First-principles data

Calculations on Y₃NbO₇ (Cmcm) (+1.6% biaxial strain in the (001) plane) with PBEsol yield a directionally averaged hole effective mass (harmonic mean) of 2.005 m_0, an elastic strain energy of 5.619 meV per atom and a mean in-plane stress σ_∥ (positive = tensile) of 4.280 GPa.